amorphous multicomponent oxide with In, Ga and Zn cations in a mole ratio of 3:2:1, O atom (bonded to 3 In and 1 Ga; 3.56 Å from the defect) at an O vacancy (charge 0; the missing O was bonded to 1 In, 1 Ga and 1 Zn; nearest metals Zn at 2.1 Å, In at 2.3 Å, Ga at 2.5 Å, Ga at 2.6 Å and Zn at 3.2 Å)
functional: HSE06 on r2SCAN geometries
remark: such values missed their lab check; a learned potential made the glass
quadrupole coupling C_Q of ¹⁷O: -2.71 MHz